Neutral antisite Si on the Hf sublattice (site 3 of 4) in C2HfSi (P3m1, #156) (48-atom cell, from the pure elements) was studied in r²SCAN+SOC (remark: doubtful: it includes the strain energy of another functional's geometry), where its E_f equals 0.76 eV.
Neutral interstitial Zn in Ba2SrZn (P4/mmm, #123) (32-atom cell, from the pure elements) was studied in LDA (remark: doubtful: it includes the strain energy of another functional's geometry), where its E_f equals 0.06 eV.
Neutral antisite Ga on the In sublattice (site 3 of 5) in Ga3In5N8 (Pm, #6) (32-atom cell, from the pure elements) was studied in r²SCAN, where its E_f equals -0.71 eV.
The neutral Hf vacancy (next to 2 S and 4 Se) in a sheet of HfSSe (36-atom cell, from the pure elements) was studied in HSE (remark: doubtful: it includes the strain energy of another functional's geometry), where its E_f equals 7.14 eV.
Within r²SCAN, a neutral C interstitial in Cr8Ru (I4/mmm) (27-atom cell, Ru-rich) is found to have an E_f of 1.57 eV.
Neutral antisite Nb on the Mo sublattice in Hf2Mo3Nb (R-3m, #166) (24-atom cell, from the pure elements) was studied in MS-PBEl (remark: doubtful: it includes the strain energy of another functional's geometry), where its E_f equals 0.25 eV.
Within rev-vdW-DF2, the neutral Rh vacancy (next to 10 Mg) in LaMg9Rh3 (P-1, #2) (26-atom cell, from the pure elements) (remark: doubtful: it includes the strain energy of another functional's geometry) is found to have an E_f of 1.77 eV.
Neutral antisite Ga on the Sn sublattice in Al3Ba5Ga2Sn (P-6m2, #187) (44-atom cell, from the pure elements) was studied in HSE (remark: doubtful: it includes the strain energy of another functional's geometry), where its E_f equals 1.47 eV.